Simulation summary

NiPt3Si4Zr2 in P-4m2, Zn_Ni defect, substitution level 1/4; HSE06; density of states within about 0.4 eV of the Fermi level 0.234 states/eV per atom
Zr5Ru in C2/m, (100) surface, 10.2 Å film; r2SCAN; surface energy 1.64 J/m2
FK in Pm-3m, (110) surface, 6.7 Å thick film; LDA; electron affinity 1.00 eV
AlCa2Ge3Pd4 in P-4m2, Pb_Al defect, substitution level 1/4; HSEsol; density of states within about 0.4 eV of the Fermi level 0.389 states/eV per atom
Co3AgCu2 in P3m1; PBEsol; volume 11.9 Å³/atom
CoPt2O6 in P-31m; HISS; calculated band gap 0.00 eV
V3S4 in C2/m; r2SCAN (remark: not the ground state); magnetic moment 0.28 μB/atom
Fe4NiPt4 in I4/mmm, (100) surface, 4.0 Å thick film; PBEsol; mean distance to the nearest neighbour 2.522 Å; distance between the film's outermost nuclei 2.572 Å; shortest distance between two atoms 2.353 Å
Ba2CdP2 in Cmc21, (100) surface, 8.9 Å thick film; vdW-DF-C09; ionization potential 2.97 eV
AlAuTi in F-43m, (110) surface, 12.8 Å thick film; r2SCAN+SOC (remark: doubtful: it includes the strain energy of another functional's geometry); surface energy 1.97 J/m2
BInN2 in I-42d, (110) surface, 9.5 Å thick film; r2SCAN; ionization potential 5.10 eV
Bi4BrCa4I3O8 in Cm; PBEsol; mean distance from I to its 22 nearest neighbours 3.796 Å; mean distance from Br to its 22 nearest neighbours 3.795 Å